Relaxed structures from a DFT study of these cases:
- bis(ethylcyclopentadienyl)ruthenium adsorbed on a full inhibitor layer of aniline (bound by aniline → aniline*; 3.3 per nm²) on amorphous HfO2 with 6.7 F per nm²
- the reaction [C6H6N]H* + Ru(EtCp)2 → [C6H6N]Ru(EtCp)* + EtCpH (Ru(EtCp)2 = bis(ethylcyclopentadienyl)ruthenium) at a full inhibitor layer of aniline (bound by aniline → aniline*; 3.3 per nm²) on amorphous HfO2 with 6.7 F per nm²
- the reaction Ru(EtCp)2 → Ru(EtCp)* + EtCp* (Ru(EtCp)2 = bis(ethylcyclopentadienyl)ruthenium) at a full inhibitor layer of aniline (bound by aniline → aniline*; 3.3 per nm²) on amorphous HfO2 with 6.7 F per nm²
- bis(ethylcyclopentadienyl)ruthenium adsorbed on a full inhibitor layer of aniline (bound by aniline → aniline*; 3.3 per nm²), less one molecule per cell, on amorphous HfO2 with 6.7 F per nm²
- the reaction [C6H6N]H* + Ru(EtCp)2 → [C6H6N]Ru(EtCp)* + EtCpH (Ru(EtCp)2 = bis(ethylcyclopentadienyl)ruthenium) at a full inhibitor layer of aniline (bound by aniline → aniline*; 3.3 per nm²), less one molecule per cell, on amorphous HfO2 with 6.7 F per nm²

They can include metastable forms and reference structures, such as a clean host or a free molecule. Learned potentials proposed many of the starting structures, and made any amorphous part.

A slab (C31F8H42Hf28N4O55Ru), relaxed in r2SCAN+rVV10 with the first 49 atoms held:
169
Lattice="11.0452 0 0 -0.3012 10.8186 0 0 0 35" pbc="T T F"
H 3.936 6.808 6
O 4.147 7.473 6.655
H 0.503 1.544 7.021
H 2.618 3.776 7.005
O 1.034 0.885 7.479
O 1.971 3.436 7.627
H 6.892 8.544 7.691
O 1.544 9.102 7.869
O 9.528 8.735 8.066
Hf 3.057 7.979 8.209
H 4.377 10.627 8.22
O 2.018 6.307 8.3
O 4.565 9.685 8.311
O 6.901 8.257 8.61
Hf -0.088 9.996 8.559
O 10.165 4.413 8.75
Hf 2.333 1.742 8.914
O 4.261 1.958 8.916
Hf 1.026 4.792 8.981
H 6.879 6.044 8.958
O 9.872 0.572 9.287
O 6.962 5.309 9.578
O 7.571 2.533 9.751
Hf 8.725 8.243 9.782
O 1.72 0.124 9.932
Hf 5.617 9.168 10.042
O 1.548 3.061 10.13
Hf 8.717 4.309 10.109
O 3.958 7.954 10.117
Hf 5.618 2.347 10.356
O 9.403 6.454 10.389
O 10.53 9.066 10.431
O 5.564 0.263 10.567
Hf 8.797 1.012 10.78
O 7.66 9.826 10.836
O 0.983 5.385 10.872
O 5.046 4.194 10.951
O 6.887 7.56 10.973
O 9.74 2.813 11.216
Hf 6.206 5.764 11.69
O 1.466 8.172 11.661
Hf 0.733 10.249 11.7
Hf -0.152 6.857 11.828
Hf 0.517 3.438 11.92
O 7.726 4.499 11.956
O 4.279 2.079 12.061
O 6.846 1.814 12.203
Hf 3.387 7.977 12.179
O 5.192 9.052 12.168
O 9.955 0.176 12.251
O 0.985 1.502 12.344
O 4.192 6.149 12.37
O 10.295 5.053 12.604
O 2.801 10.2 12.575
Hf 5.141 0.305 12.67
Hf 7.381 8.733 12.726
Hf 4.038 3.958 12.808
O 9.418 8.122 12.784
O 2.056 4.114 13.196
O 6.914 6.838 13.352
O 6.672 10.457 13.537
Hf 7.377 3.156 13.619
O 5.778 4.385 13.655
O 0.422 9.928 13.699
Hf 10.731 1.078 13.973
O 0.399 6.863 13.957
O -0.056 3.154 14.204
O 2.926 8.114 14.24
O 8.793 1.765 14.268
O 4.419 0.23 14.594
O 3.805 2.836 14.604
Hf 10.305 5.121 14.584
O 8.318 4.737 14.75
Hf 10.149 8.615 14.708
Hf 2.231 10.114 14.728
O 7.929 8.667 14.883
O 1.518 1.221 15.03
Hf 1.897 3.3 15.121
Hf 7.869 0.169 15.23
O 6.432 1.892 15.213
Hf 7.534 6.61 15.2
O 9.581 10.507 15.349
O 3.301 5.325 15.514
Hf 1.862 6.89 15.502
F 5.534 7.134 15.564
O 9.527 6.83 15.671
O 0.835 4.988 15.832
O 0.923 8.725 15.816
Hf 4.595 1.685 16.018
F 2.935 10.764 16.634
F 6.331 10.336 16.69
F 5.217 3.719 16.821
Hf 4.669 5.709 16.835
F 2.827 2.703 16.897
F 6.836 5.671 16.928
F 3.324 7.388 16.941
H 7.485 1.976 17.06
N 8.353 1.454 17.165
H -0.133 6.972 17.472
H 10.922 0.867 17.556
C 9.37 2.346 17.599
H 8.065 4.051 17.598
H 5.62 8.432 17.63
N 0.834 6.882 17.779
H 8.183 0.771 17.901
C 10.646 1.869 17.866
C 9.039 3.67 17.876
H -0.015 9.403 17.915
H 0.98 5.929 18.094
H 7.918 8.616 18.124
H 4.416 0.185 18.252
N 5.436 7.663 18.275
N 4.806 1.12 18.394
C 0.496 2.681 18.552
C 9.925 4.464 18.585
F 3.932 5.305 18.594
H 1.492 2.31 18.748
H 4.525 7.815 18.699
C 1.234 7.855 18.717
C 0.725 9.152 18.663
H 6.689 2.966 18.92
H 9.625 5.468 18.868
C 0.116 3.954 18.965
C 7.731 8.025 19.018
C 6.458 7.499 19.235
C 5.83 1.03 19.318
H 1.094 0.302 19.488
C 6.78 2.072 19.524
C 1.204 10.122 19.53
H 2.791 3.789 19.636
H 0.786 4.548 19.578
H 2.589 6.525 19.721
C 2.201 7.535 19.677
H 9.714 8.255 19.799
C 8.732 7.825 19.96
H 4.965 9.866 19.975
C 5.567 10.736 20.212
C 6.203 6.763 20.393
C 2.207 9.82 20.446
Ru 4.014 1.362 20.51
C 7.78 1.933 20.451
C 3.074 3.282 20.544
H 5.214 6.343 20.542
C 2.694 8.517 20.522
H 8.512 2.726 20.56
H 5.204 3.945 20.75
H 1.271 2.103 21.137
C 4.384 3.349 21.122
C 8.482 7.093 21.116
C 6.62 10.61 21.146
H 2.539 10.558 21.193
C 7.872 0.775 21.256
C 2.299 2.381 21.322
C 7.213 6.563 21.325
H 3.453 8.262 21.255
H 6.686 9.706 21.742
H 9.269 6.941 21.844
H 8.689 0.672 21.961
H 7.005 5.987 22.221
C 4.418 2.49 22.282
C 3.129 1.888 22.393
H 6.491 2.421 22.725
H 2.828 1.197 23.168
C 5.538 2.357 23.254
H 5.503 1.367 23.717
H 5.497 4.439 23.876
C 5.464 3.446 24.328
H 4.535 3.373 24.897
H 6.3 3.361 25.024

A slab (C32F8H45Hf28N3O55Ru), relaxed in r2SCAN+rVV10 with the first 49 atoms held:
172
Lattice="11.0452 0 0 -0.3012 10.8186 0 0 0 32.5" pbc="T T F"
H 3.936 6.808 6
O 4.147 7.473 6.655
H 0.503 1.544 7.021
H 2.618 3.776 7.005
O 1.034 0.885 7.479
O 1.971 3.436 7.627
H 6.892 8.544 7.691
O 1.544 9.102 7.869
O 9.528 8.735 8.066
Hf 3.057 7.979 8.209
H 4.377 10.627 8.22
O 2.018 6.307 8.3
O 4.565 9.685 8.312
O 6.901 8.257 8.61
Hf -0.088 9.996 8.559
O 10.165 4.413 8.75
Hf 2.333 1.742 8.914
O 4.261 1.958 8.916
Hf 1.026 4.792 8.981
H 6.879 6.044 8.958
O 9.872 0.572 9.287
O 6.962 5.309 9.578
O 7.571 2.533 9.751
Hf 8.725 8.243 9.782
O 1.72 0.124 9.932
Hf 5.617 9.168 10.042
O 1.548 3.061 10.13
Hf 8.717 4.309 10.109
O 3.958 7.954 10.117
Hf 5.618 2.347 10.356
O 9.403 6.454 10.389
O 10.53 9.066 10.431
O 5.564 0.263 10.567
Hf 8.797 1.012 10.78
O 7.66 9.826 10.836
O 0.983 5.385 10.872
O 5.046 4.194 10.951
O 6.887 7.56 10.973
O 9.74 2.813 11.216
Hf 6.206 5.764 11.69
O 1.466 8.172 11.661
Hf 0.733 10.249 11.7
Hf -0.152 6.857 11.828
Hf 0.517 3.438 11.92
O 7.726 4.499 11.956
O 4.279 2.079 12.061
O 6.846 1.814 12.203
Hf 3.387 7.977 12.179
O 5.192 9.052 12.168
O 9.96 0.181 12.252
O 0.987 1.499 12.354
O 4.18 6.149 12.363
O 10.296 5.044 12.617
O 2.777 10.19 12.571
Hf 5.167 0.313 12.651
Hf 4.039 3.954 12.819
O 9.398 8.12 12.811
Hf 7.375 8.726 12.756
O 2.053 4.107 13.191
O 6.854 6.849 13.39
Hf 7.394 3.185 13.605
O 5.787 4.391 13.636
O 6.682 10.461 13.561
O 0.423 9.889 13.721
O 0.394 6.859 13.927
Hf 10.734 1.057 13.985
O -0.05 3.138 14.234
O 2.981 8.12 14.244
O 8.805 1.77 14.301
O 4.401 0.211 14.533
O 3.807 2.784 14.58
Hf 10.295 5.115 14.6
O 8.302 4.739 14.746
Hf 10.127 8.594 14.749
Hf 2.232 10.121 14.726
O 7.877 8.658 14.936
O 1.526 1.184 15.033
O 6.478 1.952 15.126
Hf 1.912 3.276 15.114
Hf 7.83 0.262 15.249
Hf 7.478 6.604 15.242
O 9.549 10.495 15.326
O 3.378 5.307 15.399
Hf 1.903 6.852 15.375
O 9.485 6.806 15.626
O 0.887 5.022 15.798
F 5.475 7.164 15.753
O 0.931 8.602 15.875
Hf 4.679 1.622 15.965
F 5.906 10.73 16.56
F 3.011 10.755 16.627
F 5.219 3.645 16.717
F 2.823 2.673 16.877
Hf 4.595 5.587 16.883
F 6.758 5.553 16.91
H 7.991 3.45 17.157
F 2.948 7.02 17.191
H 7.13 8.821 17.445
N 8.536 0.886 17.487
C 8.973 3.274 17.583
C 9.43 1.972 17.768
H 4.946 8.242 17.835
H 8.927 0.03 17.873
H 9.409 5.352 17.85
H 7.66 1.04 17.985
C 9.77 4.339 17.981
H 9.518 8.645 18.134
C 10.701 1.734 18.275
C 7.428 8.186 18.275
H 0.021 0.718 18.384
N 4.616 1.638 18.409
N 5.131 7.436 18.427
H 4.21 2.567 18.517
C -0.021 4.111 18.544
H 0.659 8.512 18.509
H 3.88 0.951 18.555
F 3.962 4.899 18.608
H 3.096 9.508 18.597
C 0.447 2.81 18.671
C 8.754 8.096 18.676
H 0.608 4.946 18.834
C 6.45 7.45 18.94
H 1.437 2.623 19.069
H 4.407 7.382 19.14
C 5.714 1.452 19.29
H 6.212 3.54 19.316
C 1.013 9.179 19.281
C 2.335 9.706 19.335
H 5.171 10.139 19.431
C 6.063 0.176 19.736
C 6.479 2.553 19.677
C 9.11 7.293 19.755
C 6.797 6.642 20.019
H 10.146 7.22 20.064
H 3.061 5.935 20.307
C 8.124 6.577 20.426
C 0.284 9.714 20.389
C 7.584 2.371 20.499
H 6.034 6.048 20.513
C 2.419 10.569 20.474
C 7.167 0.006 20.563
H 10.296 9.512 20.623
H 3.588 0.304 20.802
H 8.191 3.228 20.766
C 7.934 1.102 20.944
H 7.13 9.826 20.894
Ru 1.972 8.545 21.14
C 1.148 10.582 21.129
C 2.803 6.517 21.182
H 8.393 5.945 21.264
H 0.673 5.938 21.537
H 8.804 0.969 21.575
H 4.694 7.623 21.673
C 1.535 6.516 21.836
H 0.624 1.547 21.9
C 3.663 7.402 21.908
C 1.076 0.626 22.293
H 1.991 0.935 22.809
H 4.372 10.323 22.76
H 9.952 10.446 22.792
C 1.616 7.394 22.96
C 2.934 7.951 23.012
C -0.181 10.791 23.283
H 5.501 9.109 23.355
C 4.64 9.722 23.63
H 0.821 7.597 23.662
H 0.286 9.921 23.746
H 10.877 0.673 24.068
C 3.466 8.86 24.077
H 2.651 9.496 24.435
H 4.957 10.393 24.429
H 3.772 8.249 24.936

A slab (C32F8H45Hf28N3O55Ru), relaxed in r2SCAN+rVV10 with the first 49 atoms held:
172
Lattice="11.0452 0 0 -0.3012 10.8186 0 0 0 32.5" pbc="T T F"
H 3.936 6.808 6
O 4.147 7.473 6.655
H 0.503 1.544 7.021
H 2.618 3.776 7.005
O 1.034 0.885 7.479
O 1.971 3.436 7.627
H 6.892 8.544 7.691
O 1.544 9.102 7.869
O 9.528 8.735 8.066
Hf 3.057 7.979 8.209
H 4.377 10.627 8.22
O 2.018 6.307 8.3
O 4.565 9.685 8.312
O 6.901 8.257 8.61
Hf -0.088 9.996 8.559
O 10.165 4.413 8.75
Hf 2.333 1.742 8.914
O 4.261 1.958 8.916
Hf 1.026 4.792 8.981
H 6.879 6.044 8.958
O 9.872 0.572 9.287
O 6.962 5.309 9.578
O 7.571 2.533 9.751
Hf 8.725 8.243 9.782
O 1.72 0.124 9.932
Hf 5.617 9.168 10.042
O 1.548 3.061 10.13
Hf 8.717 4.309 10.109
O 3.958 7.954 10.117
Hf 5.618 2.347 10.356
O 9.403 6.454 10.389
O 10.53 9.066 10.431
O 5.564 0.263 10.567
Hf 8.797 1.012 10.78
O 7.66 9.826 10.836
O 0.983 5.385 10.872
O 5.046 4.194 10.951
O 6.887 7.56 10.973
O 9.74 2.813 11.216
Hf 6.206 5.764 11.69
O 1.466 8.172 11.661
Hf 0.733 10.249 11.7
Hf -0.152 6.857 11.828
Hf 0.517 3.438 11.92
O 7.726 4.499 11.956
O 4.279 2.079 12.061
O 6.846 1.814 12.203
Hf 3.387 7.977 12.179
O 5.192 9.052 12.168
O 9.961 0.181 12.252
O 0.987 1.499 12.354
O 4.179 6.148 12.364
O 10.297 5.043 12.617
O 2.778 10.19 12.571
Hf 5.165 0.313 12.651
Hf 4.04 3.953 12.819
O 9.398 8.12 12.808
Hf 7.375 8.728 12.755
O 2.054 4.106 13.194
O 6.854 6.849 13.387
Hf 7.393 3.185 13.605
O 5.786 4.392 13.636
O 6.681 10.463 13.56
O 0.425 9.89 13.721
O 0.394 6.859 13.927
Hf 10.736 1.058 13.985
O -0.048 3.139 14.237
O 2.98 8.119 14.244
O 8.806 1.77 14.298
O 4.402 0.212 14.535
O 3.81 2.786 14.584
Hf 10.294 5.115 14.601
O 8.3 4.741 14.742
Hf 10.127 8.594 14.746
Hf 2.233 10.122 14.728
O 7.877 8.659 14.932
O 1.528 1.184 15.034
O 6.479 1.956 15.131
Hf 1.915 3.279 15.118
Hf 7.831 0.264 15.248
Hf 7.476 6.604 15.237
O 9.55 10.495 15.326
O 3.371 5.299 15.414
Hf 1.903 6.852 15.377
O 9.483 6.807 15.622
F 5.47 7.156 15.74
O 0.884 5.024 15.799
O 0.928 8.601 15.875
Hf 4.679 1.621 15.969
F 3.011 10.749 16.629
F 5.912 10.728 16.56
F 5.213 3.644 16.739
F 2.828 2.664 16.881
Hf 4.595 5.591 16.892
F 6.755 5.555 16.908
H 7.887 3.439 17.182
F 2.957 7.036 17.186
H 7.157 8.811 17.395
N 8.554 0.902 17.477
C 8.886 3.306 17.583
C 9.407 2.025 17.743
H 8.992 0.062 17.846
H 4.97 8.251 17.799
H 9.231 5.399 17.861
H 7.684 1.017 17.995
C 9.642 4.403 17.969
H 9.535 8.679 18.116
C 10.702 1.843 18.21
C 7.451 8.201 18.243
H 0.073 0.844 18.296
N 4.627 1.618 18.416
N 5.154 7.454 18.402
H 0.621 8.619 18.419
H 4.212 2.541 18.533
C 10.921 4.229 18.494
H 3.897 0.922 18.561
C 0.408 2.951 18.596
F 3.972 4.943 18.636
H 3.131 9.378 18.629
C 8.771 8.137 18.665
H 0.474 5.091 18.766
C 6.472 7.476 18.918
H 1.417 2.809 18.961
H 4.429 7.402 19.114
C 0.995 9.257 19.206
C 5.727 1.433 19.295
C 2.357 9.658 19.324
H 6.192 3.528 19.37
H 5.22 10.116 19.382
C 6.095 0.154 19.714
C 6.474 2.537 19.709
C 9.122 7.375 19.775
C 6.814 6.699 20.021
H 10.153 7.335 20.105
C 0.265 9.882 20.264
C 8.135 6.663 20.449
C 7.581 2.354 20.528
H 6.05 6.115 20.524
H 10.251 9.79 20.454
C 2.467 10.533 20.451
C 6.898 10.8 20.54
H 3.46 6.192 20.629
H 3.675 0.173 20.819
H 8.174 3.214 20.816
C 7.949 1.08 20.948
H 7.177 9.799 20.85
H 0.844 5.792 20.971
C 1.168 10.682 21.035
Ru 1.791 8.582 21.127
H 8.398 6.059 21.311
C 2.854 6.685 21.377
H 8.819 0.945 21.579
C 1.456 6.459 21.56
H 5.183 8.236 21.608
H 0.618 1.663 21.742
C 1.089 0.765 22.166
C 3.296 7.622 22.37
H 2.988 1.768 22.482
C 4.697 8.101 22.579
C 1.023 7.244 22.672
H 0.319 0.273 22.769
C 2.259 1.182 23.046
H 5.555 6.145 22.98
H 4.674 9.09 23.047
H 0.019 7.287 23.067
C 2.157 7.953 23.175
H 2.774 0.305 23.447
C 5.524 7.139 23.433
H 6.55 7.495 23.542
H 1.921 1.795 23.882
H 2.161 8.626 24.02
H 5.091 7.031 24.429

A slab (C32F8H45Hf28N3O55Ru), relaxed in r2SCAN+rVV10 with the first 49 atoms held:
172
Lattice="11.0452 0 0 -0.3012 10.8186 0 0 0 32.5" pbc="T T F"
H 3.936 6.808 6
O 4.147 7.473 6.655
H 0.503 1.544 7.021
H 2.618 3.776 7.005
O 1.034 0.885 7.479
O 1.971 3.436 7.627
H 6.892 8.544 7.691
O 1.544 9.102 7.869
O 9.528 8.735 8.066
Hf 3.057 7.979 8.209
H 4.377 10.627 8.22
O 2.018 6.307 8.3
O 4.565 9.685 8.312
O 6.901 8.257 8.61
Hf -0.088 9.996 8.559
O 10.165 4.413 8.75
Hf 2.333 1.742 8.914
O 4.261 1.958 8.916
Hf 1.026 4.792 8.981
H 6.879 6.044 8.958
O 9.872 0.572 9.287
O 6.962 5.309 9.578
O 7.571 2.533 9.751
Hf 8.725 8.243 9.782
O 1.72 0.124 9.932
Hf 5.617 9.168 10.042
O 1.548 3.061 10.13
Hf 8.717 4.309 10.109
O 3.958 7.954 10.117
Hf 5.618 2.347 10.356
O 9.403 6.454 10.389
O 10.53 9.066 10.431
O 5.564 0.263 10.567
Hf 8.797 1.012 10.78
O 7.66 9.826 10.836
O 0.983 5.385 10.872
O 5.046 4.194 10.951
O 6.887 7.56 10.973
O 9.74 2.813 11.216
Hf 6.206 5.764 11.69
O 1.466 8.172 11.661
Hf 0.733 10.249 11.7
Hf -0.152 6.857 11.828
Hf 0.517 3.438 11.92
O 7.726 4.499 11.956
O 4.279 2.079 12.061
O 6.846 1.814 12.203
Hf 3.387 7.977 12.179
O 5.192 9.052 12.168
O 9.962 0.18 12.254
O 0.987 1.5 12.356
O 4.18 6.15 12.362
O 10.296 5.043 12.615
O 2.771 10.188 12.574
Hf 5.171 0.318 12.655
Hf 4.04 3.955 12.817
O 9.401 8.119 12.812
Hf 7.378 8.725 12.754
O 2.053 4.11 13.191
O 6.864 6.845 13.39
Hf 7.389 3.183 13.601
O 5.785 4.401 13.633
O 6.687 10.464 13.555
O 0.413 9.889 13.727
O 0.395 6.859 13.93
Hf 10.738 1.058 13.988
O -0.044 3.138 14.236
O 2.978 8.111 14.245
O 8.807 1.771 14.279
O 4.401 0.183 14.54
O 3.806 2.776 14.566
Hf 10.299 5.114 14.598
Hf 2.225 10.113 14.731
O 8.308 4.724 14.758
Hf 10.122 8.593 14.756
O 7.883 8.658 14.929
O 1.533 1.183 15.033
O 6.442 1.944 15.072
Hf 1.918 3.283 15.112
Hf 7.842 0.264 15.24
Hf 7.485 6.597 15.242
O 3.372 5.28 15.407
Hf 1.906 6.849 15.385
O 9.544 10.504 15.357
O 9.488 6.799 15.626
F 5.48 7.141 15.747
O 0.885 5.023 15.802
O 0.93 8.599 15.881
Hf 4.663 1.609 15.954
F 3.001 10.739 16.634
F 5.953 10.743 16.572
F 5.245 3.615 16.728
F 2.865 2.667 16.86
F 6.769 5.526 16.898
Hf 4.609 5.561 16.879
H 7.542 2.209 17.147
F 2.988 7.023 17.178
N 8.281 1.519 17.271
H 7.112 8.875 17.417
H 8.585 4.15 17.582
C 9.468 2.193 17.702
C 9.473 3.579 17.836
H 4.972 8.192 17.832
H 10.591 0.373 17.904
H 7.959 0.903 18.018
C 10.59 1.448 18.045
H 9.509 8.828 18.076
C 7.455 8.236 18.225
C 10.604 4.215 18.339
N 4.629 1.588 18.417
H 10.61 5.296 18.42
N 5.191 7.391 18.42
H 0.757 8.858 18.376
H 4.14 2.473 18.539
H 3.963 0.832 18.57
C 0.66 2.091 18.56
F 3.967 4.887 18.605
C 8.79 8.213 18.608
C 0.675 3.474 18.71
H 3.319 9.371 18.735
H 1.529 1.5 18.823
C 6.526 7.445 18.896
H 1.568 3.972 19.071
H 4.49 7.33 19.157
C 1.16 9.36 19.245
C 5.748 1.494 19.286
H 5.474 10.166 19.284
H 5.976 3.619 19.447
C 2.547 9.633 19.44
C 6.259 0.247 19.644
C 6.379 2.654 19.733
C 9.203 7.413 19.666
C 6.932 6.634 19.952
H 10.243 7.409 19.971
C 8.267 6.63 20.335
C 7.399 0.162 20.435
H 3.398 5.958 20.443
C 0.453 9.907 20.359
C 7.519 2.56 20.521
H 6.207 6.004 20.456
H 10.428 9.875 20.514
H 0.742 5.714 20.576
H 7.49 10.004 20.695
C 2.695 10.351 20.672
H 8.018 3.467 20.842
C 8.038 1.319 20.872
Ru 1.849 8.4 21.091
H 3.622 10.702 21.103
H 8.582 6.001 21.16
C 2.773 6.417 21.196
C 1.393 10.52 21.249
C 1.354 6.275 21.266
H 8.935 1.253 21.476
H 0.326 2.096 21.467
H 2.032 2.412 21.739
H 5.165 7.834 21.749
C 1.141 1.962 22.181
C 3.206 7.213 22.308
C 0.897 6.972 22.427
C 1.368 0.479 22.485
H 5.335 5.498 22.704
C 4.621 7.551 22.656
H -0.127 7.052 22.76
H 0.475 0.053 22.952
H 0.9 2.517 23.09
C 2.038 7.544 23.072
H 2.182 0.369 23.207
C 5.341 6.387 23.339
H 4.632 8.431 23.305
H 6.38 6.643 23.557
H 2.029 8.136 23.975
H 4.851 6.121 24.277

A slab (C18F8H27Hf28N3O55), relaxed in r2SCAN+rVV10 with the first 49 atoms held:
139
Lattice="11.0452 0 0 -0.3012 10.8186 0 0 0 30" pbc="T T F"
H 3.936 6.808 6
O 4.147 7.473 6.655
H 0.503 1.544 7.021
H 2.618 3.776 7.005
O 1.034 0.885 7.479
O 1.971 3.436 7.627
H 6.892 8.544 7.691
O 1.544 9.102 7.87
O 9.528 8.735 8.066
Hf 3.057 7.979 8.209
H 4.377 10.627 8.22
O 2.018 6.307 8.3
O 4.565 9.685 8.312
O 6.901 8.257 8.61
Hf -0.088 9.996 8.559
O 10.165 4.413 8.75
Hf 2.333 1.742 8.914
O 4.261 1.958 8.916
Hf 1.026 4.792 8.981
H 6.879 6.044 8.958
O 9.872 0.572 9.287
O 6.962 5.309 9.578
O 7.571 2.533 9.751
Hf 8.725 8.243 9.782
O 1.72 0.124 9.932
Hf 5.617 9.168 10.042
O 1.548 3.061 10.13
Hf 8.717 4.309 10.109
O 3.958 7.954 10.117
Hf 5.618 2.347 10.356
O 9.403 6.454 10.389
O 10.53 9.066 10.431
O 5.564 0.263 10.567
Hf 8.797 1.012 10.78
O 7.66 9.826 10.836
O 0.983 5.385 10.872
O 5.046 4.194 10.951
O 6.887 7.56 10.973
O 9.74 2.813 11.216
Hf 6.206 5.764 11.69
O 1.466 8.172 11.661
Hf 0.733 10.249 11.7
Hf -0.152 6.857 11.828
Hf 0.517 3.438 11.92
O 7.726 4.499 11.956
O 4.279 2.079 12.061
O 6.846 1.814 12.203
Hf 3.387 7.977 12.179
O 5.192 9.052 12.168
O 9.96 0.18 12.256
O 0.986 1.5 12.357
O 4.181 6.149 12.362
O 10.297 5.043 12.615
O 2.771 10.187 12.575
Hf 5.168 0.316 12.655
Hf 4.04 3.956 12.817
O 9.403 8.119 12.812
Hf 7.379 8.726 12.753
O 2.053 4.111 13.192
O 6.866 6.844 13.388
Hf 7.389 3.184 13.601
O 5.785 4.4 13.635
O 6.684 10.464 13.555
O 0.412 9.891 13.727
O 0.399 6.858 13.931
Hf 10.737 1.058 13.989
O -0.044 3.138 14.237
O 2.979 8.109 14.244
O 8.806 1.77 14.282
O 4.396 0.181 14.544
O 3.805 2.777 14.569
Hf 10.301 5.116 14.598
Hf 2.221 10.108 14.735
O 8.312 4.724 14.755
Hf 10.125 8.594 14.756
O 7.884 8.659 14.926
O 1.533 1.183 15.034
O 6.441 1.946 15.075
Hf 1.916 3.285 15.112
Hf 7.841 0.261 15.238
Hf 7.487 6.597 15.239
O 3.371 5.278 15.415
Hf 1.909 6.852 15.389
O 9.544 10.503 15.357
O 9.489 6.8 15.625
F 5.486 7.14 15.748
O 0.883 5.023 15.809
O 0.933 8.603 15.875
Hf 4.661 1.608 15.95
F 2.994 10.734 16.648
F 5.949 10.743 16.569
F 5.235 3.609 16.75
F 2.852 2.668 16.864
F 6.775 5.519 16.895
Hf 4.616 5.563 16.88
H 7.534 2.176 17.166
F 3.015 7.042 17.171
N 8.276 1.489 17.285
H 7.138 8.864 17.381
H 8.566 4.118 17.585
C 9.458 2.167 17.722
H 10.592 0.356 17.924
C 9.455 3.554 17.852
H 4.946 8.205 17.918
H 7.956 0.864 18.025
H 9.545 8.85 18.022
C 10.582 1.429 18.073
C 7.491 8.249 18.202
N 4.592 1.548 18.41
C 10.575 4.197 18.366
H 10.572 5.277 18.448
N 5.235 7.384 18.443
H 3.954 0.762 18.495
H 4.072 2.413 18.541
C 0.642 2.083 18.599
F 3.965 4.939 18.618
C 8.831 8.248 18.575
C 0.645 3.466 18.753
H 1.519 1.504 18.859
C 6.575 7.464 18.898
H 1.529 3.972 19.124
H 4.569 7.203 19.185
C 5.702 1.458 19.288
H 5.399 10.132 19.325
H 5.944 3.585 19.416
C 9.258 7.478 19.649
C 6.199 0.213 19.666
C 6.341 2.621 19.716
H 10.301 7.477 19.938
C 6.998 6.689 19.974
C 8.336 6.704 20.346
C 7.345 0.131 20.449
C 7.484 2.529 20.498
H 6.281 6.071 20.506
H 7.431 9.975 20.721
H 7.991 3.436 20.805
C 7.996 1.289 20.863
H 8.662 6.1 21.184
H 8.898 1.225 21.457
